Calculated properties

r2SCAN on r2SCAN+rVV10 geometries run on a-SiO2 terminated by OSi(CH3)3 (2.1 nm⁻²) and OH (2.1 nm⁻²), Cl atom (bonded to Hf; Cl-Hf 2.34 Å; one of 2 alike) of intact adsorbed HfCl4, coverage 0.69 × 10¹⁴ cm⁻² (remark: one small patch, and a learned potential made the glass; the surface is metastable, as it has a lower form) finished: ground-state q_Bader(Cl) = -0.62 e, Bader charge of Cl with the core hole (hole charge included) = 0.08 e, gain in QTAIM electron population of the adsorbate due to the core hole (exaggerates the charge transfer) = 0.11
r2SCAN on r2SCAN+rVV10 geometries run on bare (0001)-oriented β-Si3N4 surface, Cl atom (in Cl4Si2; bonded to Si, and to Si of the surface; Cl-Si 2.41 Å, Cl-surface Si 2.15 Å; one of 2 alike) of reacted Si2Cl6 (split into Cl4Si2 (on N and Si) and 2 × Cl (on Si)), coverage 0.67 × 10¹⁴ cm⁻² (remark: the surface is metastable, as it has a lower form; other products may be lower) finished: ground-state q_Bader(Cl) = -0.74 e, Bader charge of Cl with the core hole (hole charge included) = -0.05 e, gain in QTAIM electron population of the adsorbate due to the core hole (exaggerates the charge transfer) = 0.24, initial-state Cl 2p3/2 CLS range over like atoms (max − min) = 0.20 eV
r2SCAN run on HfN (space group Fm-3m), V_Hf–Cl complex, Cl adjacent to 6 N and 4 Hf finished: QTAIM atomic charge q(Cl) = -0.71 e, Bader atomic volume of chlorine = 16.0 Å3
r2SCAN run on alpha-Al2O3 (space group R-3c), germanium–chlorine complex (GeAl–ClO), charge -2, atom: Cl with 3 Al at 2.11 to 2.22 Å, 1 Ge at 2.65 Å and 3 O at 2.71 to 2.73 Å, part of the defect finished: Cl Bader charge q (ground state) = -0.93 e
r2SCAN on r2SCAN+rVV10 geometries run on bare CoSi2(111) slab whose topmost trilayer is Si–Co–Si, Cl atom (bonded to Si of the surface) of reacted WCl6 (split into Cl5W (on Co and Si) and Cl (on Si)), coverage 0.91 × 10¹⁴ cm⁻² (remark: other products may be lower) finished: ground-state q_Bader(Cl) = -0.72 e, Bader charge of Cl with the core hole (hole charge included) = -0.06 e, gain in QTAIM electron population of the adsorbate due to the core hole (exaggerates the charge transfer) = 0.49
r2SCAN on r2SCAN+rVV10 geometries run on surface-hydroxylated bixbyite-structured In2O3(111) bearing 3.4 bridge-bonded OH per nm², Cl atom (in Cl5Si2; bonded to Si; one of 4 alike) of the adsorbed product of the step O-H* + Si2Cl6 → O-Si(SiCl3)Cl2* + HCl (SiCl3 = trichlorosilyl), coverage 0.56 × 10¹⁴ cm⁻² (remark: the product may have lower forms) finished: ground-state q_Bader(Cl) = -0.73 e, Bader charge of Cl with the core hole (hole charge included) = 0.01 e, gain in QTAIM electron population of the adsorbate due to the core hole (exaggerates the charge transfer) = 0.13, initial-state Cl 2p3/2 CLS range over like atoms (max − min) = 0.68 eV
r2SCAN run on baddeleyite (ZrO2), silicon–chlorine complex (SiZr–ClO), charge -1, on the O site with 3 Zr at 2.05 to 2.16 Å, atom: Cl with 4 Zr at 2.55 to 3.13 Å, 1 Si at 2.68 Å and 9 O at 2.78 to 3.09 Å, part of the defect finished: Cl Bader charge q (ground state) = -0.72 e
r2SCAN on r2SCAN+rVV10 geometries run on fluorinated hexagonal (wurtzite) ZnO(10-10) with a surface F density of 11.9 nm⁻², Cl atom (in Cl3Zr; bonded to Zr, and to Zn of the surface) of reacted ZrCl4 (split into Cl3F2Zr (with F2 from the slab, on O and Zn) and Cl (on Zn)), coverage 0.75 × 10¹⁴ cm⁻² (remark: the surface is metastable, as it has a lower form; other products may be lower) finished: ground-state q_Bader(Cl) = -0.60 e, Bader charge of Cl with the core hole (hole charge included) = 0.05 e, gain in QTAIM electron population of the adsorbate due to the core hole (exaggerates the charge transfer) = 0.28
r2SCAN on r2SCAN+rVV10 geometries run on bare Co(0001), Cl atom (bonded to Mo, and to 3 Co of the surface) of intact adsorbed MoOCl4, coverage 1.19 per nm² (remark: at best metastable, as a reacted form is lower) finished: ground-state q_Bader(Cl) = -0.56 e, Bader charge of Cl with the core hole (hole charge included) = -0.06 e, gain in QTAIM electron population of the adsorbate due to the core hole (exaggerates the charge transfer) = 0.65
r2SCAN run on MoN (space group Pnma), interstitial chlorine (Cl_i) diffusion, Cl kicks out a host N in its rest configuration, highest-energy saddle point for 3D diffusion, 4×Mo and 5×N around Cl, displaced host Mo and N finished: QTAIM atomic charge q(Cl) = -0.53 e, Bader atomic volume of chlorine = 13.1 Å3